Computed values

With LAK ΔSCF on r²SCAN geometries, we obtain for an In atom (neighbours O at 2.16, 2.23, 2.26, 2.27 and 2.29 Å; H at 1.80 Å; nearest metal Ga at 3.17 Å; 1.8 Å from the defect) at an O vacancy holding one H (charge -1; as H on metal; the missing O was bonded to 3 In; nearest metals In at 1.6 Å, In at 2.1 Å, In at 2.2 Å, Ga at 2.9 Å and Ga at 3.5 Å) in a-InGaZnO4 obtained at a quenching rate of 3 K ps⁻¹ (remark: not checked against measurements; a learned potential made the glass; metals trap two of the electrons, and in HSE06 such forms are almost never as stable as charge +1; without the cell's charged background, about 0.2 eV higher per unit of positive charge) a core-level In 3d binding-energy shift (relative to its element's mean in the defect-free film) of 0.03 eV.

With LAK ΔSCF on r²SCAN geometries, we obtain for an In atom (neighbours O at 2.06, 2.11, 2.15, 2.21, 2.21 and 2.57 Å; nearest metal In at 3.20 Å; 2.77 Å from the defect) at interstitial H (charge +1; as a hydroxyl; nearest metals In at 2.6 Å, In at 2.6 Å, In at 2.8 Å, In at 2.8 Å and In at 3.5 Å) in glassy In2O3 (remark: not checked against measurements; a learned potential made the glass; without the cell's charged background, about 0.2 eV higher per unit of positive charge) a core-level In 3d binding-energy shift (relative to its element's mean in the defect-free film) of 0.07 eV.

With r²SCAN ΔSCF, we obtain for an In atom (neighbours O at 2.05, 2.11, 2.20, 2.22, 2.31 and 2.31 Å; nearest metal Ga at 2.94 Å) in amorphous InGaZnO_x (In/Ga/Zn molar ratio 2/2/1) (non-defective cell, melt-quench realization 2) (remark: not checked against measurements; a learned potential made the glass) a core-level In 3d binding-energy shift (relative to its element's mean in the defect-free film) of -0.40 eV.

Calculations on an In atom (neighbours O at 2.04, 2.05, 2.13, 2.26 and 2.26 Å; nearest metal Zn at 2.77 Å) in amorphous InGaZnO_x (In/Ga/Zn molar ratio 3/1/2) (non-defective cell, melt-quench realization 4) with HSE06 ΔSCF on r²SCAN geometries (remark: not checked against measurements; a learned potential made the glass) yield a core-level In 3d binding-energy shift (relative to its element's mean in the defect-free film) of -0.28 eV.

Calculations on an In atom (with a share of the trapped electrons; neighbours O at 2.19, 2.20, 2.27, 2.42 and 2.44 Å; nearest metal In at 2.97 Å; 2.66 Å from the defect) at interstitial H (charge -1; as a hydroxyl; nearest metals In at 2.5 Å, In at 2.7 Å, In at 2.7 Å, In at 2.7 Å and In at 2.8 Å) in amorphous In-Ga oxide (In:Ga = 3:1) with HSE06 ΔSCF on r²SCAN geometries (remark: not checked against measurements; a learned potential made the glass; it may ionize in a larger cell; metals trap two of the electrons, and in HSE06 such forms are almost never as stable as charge +1; without the cell's charged background, about 0.2 eV higher per unit of positive charge) yield a core-level In 3d binding-energy shift (relative to its element's mean in the defect-free film) of -0.68 eV.

With r²SCAN ΔSCF, we obtain for an In atom (with a share of the trapped electrons; neighbours O at 2.10, 2.12, 2.15 and 2.28 Å; nearest metal In at 2.87 Å; 1.85 Å from the defect) at an O vacancy (charge 0; the missing O was bonded to 3 In; nearest metals In at 1.5 Å, In at 1.9 Å, In at 2.6 Å, In at 3.0 Å and In at 3.5 Å) in amorphous InGaZnO_x (In/Ga/Zn molar ratio 10/1/1) (remark: not checked against measurements; a learned potential made the glass) a core-level In 3d binding-energy shift (relative to its element's mean in the defect-free film) of -0.10 eV.

With r²SCAN ΔSCF, we obtain for an In atom (neighbours O at 2.02, 2.02, 2.13, 2.15 and 2.17 Å; nearest metal Zn at 3.08 Å; 2.52 Å from the defect) at interstitial H (charge +1; as a hydroxyl; nearest metals In at 2.4 Å, In at 2.5 Å, Ga at 2.6 Å, In at 2.8 Å and In at 3.0 Å) in amorphous InGaZnO_x (In/Ga/Zn molar ratio 2/1/1) (remark: not checked against measurements; a learned potential made the glass; without the cell's charged background, about 0.2 eV higher per unit of positive charge) a core-level In 3d binding-energy shift (relative to its element's mean in the defect-free film) of -0.13 eV.

Calculations on an In atom (neighbours O at 2.03, 2.09, 2.10, 2.13 and 2.32 Å; nearest metal In at 3.10 Å; 2.57 Å from the defect) at interstitial H (charge +1; as a hydroxyl; nearest metals In at 2.6 Å, In at 2.7 Å, In at 2.9 Å, In at 3.0 Å and In at 3.2 Å) in amorphous oxide of In and Zn in the atomic ratio 5:1 with HSE06 ΔSCF on r²SCAN geometries (remark: not checked against measurements; a learned potential made the glass; without the cell's charged background, about 0.2 eV higher per unit of positive charge) yield a core-level In 3d binding-energy shift (relative to its element's mean in the defect-free film) of 0.25 eV.

With LAK ΔSCF on r²SCAN geometries, we obtain for an In atom (with a share of the trapped electrons; neighbours O at 2.16, 2.17, 2.21 and 2.25 Å; nearest metal Zn at 2.62 Å; 2.85 Å from the defect) at interstitial H (charge -1; as a hydroxyl; nearest metals Zn at 2.4 Å, Zn at 2.4 Å, Zn at 2.6 Å, In at 2.9 Å and In at 3.0 Å) in amorphous InGaZnO_x (In/Ga/Zn molar ratio 2/1/2) (remark: not checked against measurements; a learned potential made the glass; it may ionize in a larger cell; metals trap two of the electrons, and in HSE06 such forms are almost never as stable as charge +1; includes a lasting rearrangement of the glass; without the cell's charged background, about 0.2 eV higher per unit of positive charge) a core-level In 3d binding-energy shift (relative to its element's mean in the defect-free film) of -0.78 eV.

Calculations on an In atom (neighbours O at 2.05, 2.07, 2.09 and 2.10 Å; nearest metal Zn at 3.12 Å; 2.29 Å from the defect) at an O vacancy (charge +2; the missing O was bonded to 2 In and 2 Zn; nearest metals Zn at 2.1 Å, In at 2.3 Å, In at 2.5 Å, Zn at 3.0 Å and Zn at 3.1 Å) in amorphous oxide of In and Zn in the atomic ratio 1:1 with r²SCAN ΔSCF (remark: not checked against measurements; a learned potential made the glass; without the cell's charged background, about 0.2 eV higher per unit of positive charge) yield a core-level In 3d binding-energy shift (relative to its element's mean in the defect-free film) of 0.37 eV.

With LAK ΔSCF on r²SCAN geometries, we obtain for an In atom (neighbours O at 2.11, 2.19, 2.22, 2.26, 2.28 and 2.44 Å; nearest metal Ga at 3.13 Å) in amorphous oxide of In and Ga in the atomic ratio 1:1 (non-defective cell, melt-quench realization 4) (remark: not checked against measurements; a learned potential made the glass) a core-level In 3d binding-energy shift (relative to its element's mean in the defect-free film) of 0.55 eV.

With r²SCAN ΔSCF, we obtain for an In atom (neighbours O at 2.10, 2.19, 2.28, 2.32 and 2.42 Å; H at 1.77 Å; nearest metal Ga at 3.10 Å; 1.77 Å from the defect) at interstitial H (charge -1; as H on metal; nearest metals In at 1.8 Å, In at 2.2 Å, Zn at 2.4 Å, In at 2.5 Å and In at 3.1 Å) in amorphous InGaZnO_x (In/Ga/Zn molar ratio 4/2/3) (remark: not checked against measurements; a learned potential made the glass; usually not the lowest form at this charge; without the cell's charged background, about 0.2 eV higher per unit of positive charge) a core-level In 3d binding-energy shift (relative to its element's mean in the defect-free film) of 0.19 eV.

With HSE06 ΔSCF on r²SCAN geometries, we obtain for an In atom (neighbours O at 2.13, 2.14, 2.17, 2.22 and 2.24 Å; nearest metal Zn at 3.18 Å; 2.02 Å from the defect) at an O vacancy (charge +2; the missing O was bonded to 2 In and 1 Ga; nearest metals Ga at 2.0 Å, In at 2.0 Å, In at 2.9 Å, In at 3.4 Å and Ga at 3.5 Å) in amorphous In-Ga-Zn oxide (In:Ga:Zn = 1:2:1) (remark: not checked against measurements; a learned potential made the glass; includes a lasting rearrangement of the glass; without the cell's charged background, about 0.2 eV higher per unit of positive charge) a core-level In 3d binding-energy shift (relative to its element's mean in the defect-free film) of 0.84 eV.

With HSE06 ΔSCF on r²SCAN geometries, we obtain for an In atom (with a share of the trapped electrons; neighbours O at 2.02, 2.23, 2.50 and 2.57 Å; H at 2.39 Å; nearest metal Zn at 2.46 Å; 1.86 Å from the defect) at an O vacancy holding one H (charge -1; as H on metal; the missing O was bonded to 1 In, 1 Ga and 2 Zn; nearest metals In at 1.9 Å, Ga at 1.9 Å, Zn at 2.4 Å, Zn at 2.4 Å and Zn at 3.4 Å) in amorphous InGaZnO_x (In/Ga/Zn molar ratio 2/1/3) (remark: not checked against measurements; a learned potential made the glass; it may ionize in a larger cell; metals trap two of the electrons, and in HSE06 such forms are almost never as stable as charge +1; without the cell's charged background, about 0.2 eV higher per unit of positive charge) a core-level In 3d binding-energy shift (relative to its element's mean in the defect-free film) of -0.18 eV.

Calculations on an In atom (bonded to 3 O at 2.11 to 2.31 Å and 1 Al at 2.87 Å; 2.0 Å from the defect's centre; 0.9 Å into the amorphous InGaZnO4 from the interface) at an O vacancy (charge 0; 0.4 Å into the amorphous Al2O3 from the interface) in a stack of amorphous InGaZnO4 capped with amorphous Al2O3 with r²SCAN ΔSCF on HSE06 geometries (remark: atoms' shifts narrowly missed their lab check; one small model of the interface; includes a wider rearrangement of the stack) yield a core-level In 3d binding-energy shift (relative to the mean line inside the amorphous InGaZnO4 without the defect) of -0.19 eV.

Calculations on an In atom (neighbours O at 2.05, 2.13, 2.22 and 2.30 Å; H at 1.89 Å; nearest metal Ga at 2.95 Å; 1.89 Å from the defect) at an O vacancy holding one H (charge +1; as H on metal; the missing O was bonded to 2 In and 1 Zn; nearest metals In at 2.1 Å, In at 2.1 Å, Zn at 2.2 Å, In at 3.2 Å and Zn at 3.2 Å) in amorphous In-Ga-Zn oxide (In:Ga:Zn = 5:1:3) with r²SCAN ΔSCF (remark: not checked against measurements; a learned potential made the glass; without the cell's charged background, about 0.2 eV higher per unit of positive charge) yield a core-level In 3d binding-energy shift (relative to its element's mean in the defect-free film) of 0.80 eV.

With LAK ΔSCF on r²SCAN geometries, we obtain for an In atom (with a share of the trapped electrons; neighbours O at 2.09, 2.18, 2.19 and 2.43 Å; nearest metal Zn at 2.64 Å; 1.78 Å from the defect) at an O vacancy holding one H (charge -1; as H on metal; the missing O was bonded to 2 In, 1 Ga and 1 Zn; nearest metals Zn at 1.8 Å, In at 1.8 Å, Zn at 2.5 Å, In at 2.7 Å and In at 3.5 Å) in amorphous InGaZnO_x (In/Ga/Zn molar ratio 4/1/1) (remark: not checked against measurements; a learned potential made the glass; it may ionize in a larger cell; metals trap two of the electrons, and in HSE06 such forms are almost never as stable as charge +1; without the cell's charged background, about 0.2 eV higher per unit of positive charge) a core-level In 3d binding-energy shift (relative to its element's mean in the defect-free film) of -0.53 eV.

Calculations on an In atom (with a share of the trapped electrons; neighbours O at 2.10, 2.20 and 2.21 Å; nearest metal In at 2.86 Å; 1.7 Å from the defect) at an O vacancy holding one H (charge -1; as H on metal; the missing O was bonded to 1 In, 1 Ga and 2 Zn; nearest metals In at 1.7 Å, In at 2.1 Å, Zn at 2.2 Å, Ga at 2.7 Å and Zn at 3.2 Å) in amorphous InGaZnO_x (In/Ga/Zn molar ratio 1/1/2) with r²SCAN ΔSCF (remark: not checked against measurements; a learned potential made the glass; metals trap two of the electrons, and in HSE06 such forms are almost never as stable as charge +1; includes a lasting rearrangement of the glass; without the cell's charged background, about 0.2 eV higher per unit of positive charge) yield a core-level In 3d binding-energy shift (relative to its element's mean in the defect-free film) of -0.16 eV.

Calculations on an In atom (bonded to 4 O at 2.00 to 2.12 Å; 1.9 Å into the amorphous InGaZnO4 from the interface) in a stack of amorphous InGaZnO4 capped with amorphous SiO2 with PBEsol ΔSCF on HSE06 geometries (remark: atoms' shifts narrowly missed their lab check; one small model of the interface) yield a core-level In 3d binding-energy shift (relative to the mean line inside the amorphous InGaZnO4) of 0.45 eV, an initial-state part of the In 3d shift (relative to the mean line inside the amorphous InGaZnO4) of 0.41 eV and a final-state (screening) part of the In 3d shift (relative to the mean line inside the amorphous InGaZnO4) of 0.04 eV.

Calculations on an In atom (with a share of the trapped electrons; neighbours O at 2.11, 2.17, 2.33, 2.37 and 2.44 Å; nearest metal Ga at 2.60 Å; 2.51 Å from the defect) at interstitial H (charge -1; as a hydroxyl; nearest metals In at 2.4 Å, In at 2.5 Å, In at 2.6 Å, Ga at 2.8 Å and In at 3.1 Å) in amorphous oxide of In and Ga in the atomic ratio 2:1 with LAK ΔSCF on r²SCAN geometries (remark: not checked against measurements; a learned potential made the glass; the structure isn't a minimum in HSE06; it may ionize in a larger cell; metals trap two of the electrons, and in HSE06 such forms are almost never as stable as charge +1; without the cell's charged background, about 0.2 eV higher per unit of positive charge) yield a core-level In 3d binding-energy shift (relative to its element's mean in the defect-free film) of -0.78 eV.

Calculations on an In atom (neighbours O at 2.04, 2.18, 2.24 and 2.30 Å; H at 1.81 Å; nearest metal In at 3.31 Å; 1.81 Å from the defect) at an O vacancy holding one H (charge +1; as H on metal; the missing O was bonded to 3 In; nearest metals In at 1.8 Å, In at 2.1 Å, In at 3.5 Å, In at 3.6 Å and In at 3.6 Å) in amorphous oxide of In and Zn in the atomic ratio 2:1 with r²SCAN ΔSCF (remark: not checked against measurements; a learned potential made the glass; includes a lasting rearrangement of the glass; without the cell's charged background, about 0.2 eV higher per unit of positive charge) yield a core-level In 3d binding-energy shift (relative to its element's mean in the defect-free film) of -0.01 eV.

Calculations on an In atom (neighbours O at 2.09, 2.17, 2.21 and 2.30 Å; H at 1.80 Å; nearest metal Zn at 3.01 Å; 1.8 Å from the defect) at interstitial H (charge -1; as H on metal; nearest metals In at 1.8 Å, Zn at 2.2 Å, Zn at 2.9 Å, Zn at 2.9 Å and Ga at 3.1 Å) in amorphous InGaZnO_x (In/Ga/Zn molar ratio 1/3/2) with r²SCAN ΔSCF (remark: not checked against measurements; a learned potential made the glass; usually not the lowest form at this charge; includes a lasting rearrangement of the glass; without the cell's charged background, about 0.2 eV higher per unit of positive charge) yield a core-level In 3d binding-energy shift (relative to its element's mean in the defect-free film) of 0.17 eV.